Calculated properties

compound	space group	functional	volume [Å3/atom]
Zr$_{3}$SnO	Pm$\bar{3}$m, No. 221	r2SCAN meta-GGA	18.2
HfGaGe	Imma, No. 74	r2SCAN+SOC	17.6
NbNiAg	P63/mmc	r2SCAN-L	15.1
Ge2S3	R-3m	DFT-LDA	18.2